First-principles data

compound	space group	case	functional	result
SnSi7	P-43m	+1.5% strain along the [110] axis, no transverse cell relaxation	PBEsol	strain-induced change in total energy 2.369 meV per atom; σ (uniaxial, tension positive) 2.329 GPa
TiSSe	P-3m1	-	rev-vdW-DF2	volume per atom 20.0 Å³/atom
TiTaSi2	P-6m2	+1.2% strain applied along the [001] axis	PBEsol	density of electronic states g(E) within roughly 0.2 eV on either side of the Fermi level 0.432 states/eV per atom; mean carrier speed at the Fermi energy 6.388 10⁵ m/s
ScAlN2	I41/amd	-	PET-OMAD-S (machine-learned potential)	heat of formation -1.62 eV per atom